| Crystal | Case | Method | Remark | Macroscopic migration barrier, highest saddle on the easiest long-range path minus deepest-site energy, q = +1 [eV] |
|---|---|---|---|---|
| low-density a-InGaZnO4 (5.53 g/cm³) with interstitial H | sample average | DD-PBE0 | a learned potential made the glass; the activation energy is too high, to judge by measurements | 1.42 |